formula & symmetry & system & functional & remark & result \\
\hline
platinum (Pt) & Fm-3m & freestanding 0.23 nm thick membrane with (111) surface orientation, made, 1 atomic layer, 300 K, current along [10-1] & r2SCAN on rescaled PBEsol geometries & not checked against measurements & ballistic conductance per width 7.90 G₀/nm; ballistic conductance per cross-sectional area 2.69 ×10¹⁵ S/m²; ratio to the bulk's ballistic conductance per area 1.32; ratio to the bulk's conductivity (at the same constant relaxation time) 1.93 \\
underdense amorphous InGaZnO4 of density 4.75 g/cm³ & - & O atom (bonded to 1 In, 1 Ga and 1 Zn; to 2 In, 1 Ga and 1 Zn without the defect; 3.82 Å from the defect) at an O vacancy (charge +2; the missing O was bonded to 3 In and 1 Ga; nearest metals In at 2.0 Å, Ga at 2.2 Å, In at 2.4 Å, In at 2.8 Å and Zn at 3.5 Å) & DFT-r2SCAN & not checked against measurements; a learned potential made the glass; without the cell's charged background, about 0.2 eV higher per unit of positive charge; with the core hole its sign may differ & initial-state O 1s binding-energy shift (relative to its element's mean in the defect-free film) -0.27 eV; initial-state O 1s binding-energy shift (relative to the same atom without the defect) -0.09 eV \\
gas-phase reaction TeMe(hmds) → TeMe + hmds & - & hmds: bis(trimethylsilyl)amido & PBE0-D3(BJ) & not checked against measurements; spin-orbit coupling is treated only roughly & bond dissociation enthalpy at 298 K 233.4 kJ/mol; reaction entropy at 298 K and 1 bar 197 J/(mol K) \\
gas-phase reaction Al(CH3)ClI → Al(CH3)I + Cl & - & - & RPBE//PBE0-D3(BJ) & not checked against measurements & reaction enthalpy at 298 K 448.5 kJ/mol \\
gaseous InMeI⁻ & - & anion of: iodo(methyl)indium & ωB97M-V//ωB97X-D3(BJ) & - & ground-state spin multiplicity 1 \\
bare Cu(111) & - & bis(cyclopentadienyl)ruthenium adsorbed on a full inhibitor layer of pyridine (bound by pyridine → C5H4N* + ½ H2; 4.7 per nm²), 1.48 nm² cell & r2SCAN+rVV10 & not checked against measurements & molecular adsorption energy (negative if bound) -0.61 eV \\
first intermediate in the aqueous cleavage of the Si-N bond of SiF3-NHSiH3 (a cluster model of silicon nitride) by NH2OH (by its O) & - & 3 further explicit waters, etchant at 1 mol/L, associative path; at this point: adduct & B3LYP-D4/C-PCM & - & Si-N distance (bond to the leaving group) 1.697 Å; Si-O distance (new bond) 1.954 Å; angle between the new bond and the bond to the leaving group 87 degrees \\
cubic diamond (carbon) & - & Mg_{C}, charge 0, spin 1, about C3v symmetry & r2SCAN on HSE06 geometries & such values missed their lab check; not corrected for spin contamination & zero-field splitting D (spin-spin part only) 2161 MHz; size of the zero-field splitting E (spin-spin part only) 0.00 MHz \\